Hf₂SnBaO₆ [No. 123]
functional: revPBE
computed direct gap Eg,dir: 3.221 eV

Ga₃InAl₂As₆ [No. 157], +0.8% biaxial strain in the (0001) plane
functional: HSE06@PBE
computed energy gap: 1.06 eV